Crystal & System & Method & Absolute HOMO level on the vacuum scale, atom side [eV] & Lowest unoccupied eigenvalue aligned to the electrostatic vacuum potential on the atom's side [eV] \\
\hline
Cs adatom on free-standing single-layer hexagonal BN with a four-atom vacancy (one N plus its three nearest neighbours) whose 6 rim atoms are singly H-terminated & where it lands, in a periodic sheet of 74 atoms & HSE06+rVV10 on r2SCAN+rVV10 geometries & -2.37 & -1.76 \\